When an As-site vacancy near the interface of Al<sub>2</sub>O<sub>3</sub> atop As-terminated In<sub>0.5</sub>Ga<sub>0.5</sub>As(001) (3.8 Å into the In0.5Ga0.5As from interface 1, the upper As-terminated (001) face of In0.5Ga0.5As against Al2O3, at a site bonded to 2 Ga + 2 In) is calculated with HSE06 (remark: one site in one model; one charge is only metastable; the defect moves or rebonds away from this site; includes a wider rearrangement of the stack; not converged with the cell's size; this method missed its lab check), the trap energy E<sub>T</sub> − E<sub>V</sub> for the -1/-3 transition, with respect to the In<sub>0.5</sub>Ga<sub>0.5</sub>As valence band is 0.55 eV, the E<sub>C</sub> − E<sub>t</sub> (-1/-3, In<sub>0.5</sub>Ga<sub>0.5</sub>As) is -0.03 eV, the defect level (-1/-3) above E<sub>V</sub> of a-Al<sub>2</sub>O<sub>3</sub> is 4.61 eV and the conduction band minimum of amorphous Al<sub>2</sub>O<sub>3</sub> minus the (-1/-3) charge transition level is 0.83 eV.